Calculated properties

Compound	Symmetry	Functional	Computed bandgap [eV]
TlNbO₄	P2/c	vdW-DF2	2.21
Sc3Sb2Se	Immm	HSE06 hybrid DFT	0.00